Simulation summary

Within PBEsol, Y$_{5}$Pd$_{4}$In (space group P4/mmm) is found to have an a-axis lattice constant of 3.491 Å, a unit cell dimension c of 17.81 Å, a crystal density of 7.535 g/cm3, an average nearest-neighbor distance of 3.018 Å and a minimum nearest-neighbour distance of 2.985 Å.

Na2UF6 (space group P-3) was studied in PBEsol, where its a-axis lattice constant equals 6.087 Å and its unit cell dimension c equals 7.168 Å.